Simulation summary

At the DFT-r2SCAN level, La4Bi2O9 (P1) (remark: signs depend on the cell's orientation) shows a Pockels coefficient r33 of -2.43 pm/V, a Pockels coefficient r12 of -2.26 pm/V, a Pockels coefficient r62 of -2.19 pm/V, a Pockels coefficient r63 of 1.40 pm/V, a Pockels coefficient r43 of 1.18 pm/V and a Pockels coefficient r31 of -1.02 pm/V.
According to DFT-r2SCAN, orthorhombic Ag₂GeO₃ (silver metagermanate) (No. 19) has an average LO phonon energy of 39 meV.
At the HSE06+SOC level, negative charge carriers (e⁻) in antiperovskite rubidium auride oxide (No. 221) shows a S at carrier concentration 1e+18 cm⁻³ and T = 900 K of -421 uV/K, a S at carrier concentration 1e+19 cm⁻³ and T = 900 K of -422 uV/K, a S at carrier concentration 1e+20 cm⁻³ and T = 900 K of -236 uV/K and a S at carrier concentration 1e+21 cm⁻³ and T = 900 K of -84 uV/K.
At the r2SCAN+rVV10 level, orthorhombic barium silver scandium telluride (BaAgScTe₃) (No. 63) shows an avg. on-site spring constant k of Ag of 64 N/m, an avg. on-site spring constant k of Ba of 53 N/m, an avg. on-site spring constant k of Sc of 65 N/m and an avg. on-site spring constant k of Te of 85 N/m.